compound  symmetry  functional  magnetization M [μB/atom]
tetragonal LaScSb  P4/nmm, No. 129  r²SCAN+rVV10  0.32
orthorhombic NpO2(IO3)  Pna21, No. 33  r2SCAN  0.29
trigonal EuRhTeO6  P-31c, No. 163  r2SCAN  0.67
tetragonal V3RhIr2  P4/mmm, No. 123  r2SCAN  0.31
Ti2FeIr2CuGa2  P-4m2  r2SCAN  0.00
monoclinic Tl3InV2F9  C2/m, No. 12  r²SCAN+U  0.00
triclinic Sr8CuZn2  P-1, No. 2  r2SCAN  0.03
rhombohedral BaAl3Br12  R3c, No. 161  r²SCAN+rVV10  0.06
tetragonal FeCo7  P4/mmm, No. 123  r2SCAN  1.94
monoclinic ZrFeAl2  P21/m, No. 11  r2SCAN  0.00
monoclinic BaMgCoF7  P21/c, No. 14  r²SCAN+U  0.00
La8Ru2C  C2/m  r2SCAN  0.02